First-principles data

- Ba<sub>2</sub>TiTaO<sub>6</sub> (Fm-3m), neutral V<sub>Ba</sub>, supercell of 40 atoms: r²SCAN+SOC DOS within ~0.4 eV of E<sub>F</sub> 0.197 states/eV per atom
- BaPt4Pd8 (C2/m): r²SCAN+D3(BJ)-ATM DOS within ~0.4 eV of E<sub>F</sub> 1.122 states/eV per atom
- Zr<sub>2</sub>Ti<sub>3</sub>NbN<sub>6</sub> (Pmm2): DFT-r2SCAN DOS within ~0.4 eV of E<sub>F</sub> 0.416 states/eV per atom
- WV<sub>2</sub>IrO<sub>8</sub> (Imm2): DFT-PBEsol DOS within ~0.4 eV of E<sub>F</sub> 0.356 states/eV per atom, DOS spin polarization near E<sub>F</sub> 55.03 %, Hill-averaged shear modulus G<sub>H</sub> 98.85 GPa, isotropic Young's modulus in the Voigt–Reuss–Hill (VRH) scheme 260.5 GPa, maximum local spin moment 0.943 μB, polycrystalline Poisson's ratio ν (Hill average) 0.318
- Ba5Ga2Sb (Fmmm): r²SCAN+SOC DOS within ~0.4 eV of E<sub>F</sub> 0.859 states/eV per atom
- Zr<sub>4</sub>GaB (P4/mcc): DFT (LDA) DOS within ~0.4 eV of E<sub>F</sub> 1.040 states/eV per atom
- Nb<sub>3</sub>W<sub>3</sub>PtAl (R3): vdW-DF DOS within ~0.4 eV of E<sub>F</sub> 1.030 states/eV per atom
- TaCo4Cu (F-43m), neutral Co vacancy, 24-atom cell: DFT-PBEsol DOS within ~0.4 eV of E<sub>F</sub> 1.203 states/eV per atom, DOS spin polarization near E<sub>F</sub> -41.31 %, total magnetization of the cell 11.41 μB, maximum local spin moment 0.909 μB
- Y<sub>2</sub>IrNi (P4/mmm), neutral Ir<sub>Y</sub>, supercell of 32 atoms: HSEsol DOS within ~0.4 eV of E<sub>F</sub> 0.476 states/eV per atom
- Zr<sub>6</sub>NO (R-3), neutral V<sub>N</sub>, supercell of 32 atoms: DFT-r2SCAN DOS within ~0.4 eV of E<sub>F</sub> 0.630 states/eV per atom
- SrAu<sub>2</sub>Ag<sub>2</sub> (I4/mmm), Pd<sub>Ag</sub>, 1-in-10 replacement: rev-vdW-DF2 DOS within ~0.4 eV of E<sub>F</sub> 0.323 states/eV per atom
- SrAgCu<sub>2</sub>Sb<sub>2</sub> (P-3m1): DFT-PBEsol DOS within ~0.4 eV of E<sub>F</sub> 0.398 states/eV per atom